compound & system & functional & remark & electron barrier shift (positive for an increase in effective work function) [eV] \\
\hline
interstitial H in a stack of orthorhombic Hf0.5Zr0.5O2 between TiN(111) electrodes with 5.6 more O per nm² & N = 6.3×10¹³ cm⁻², inside the electrode at 2.6 Å from interface 1 & PBEsol & one site in one model; the oxide holds a little charge at the Fermi level; only its sign was checked against measurements & 0.02 \\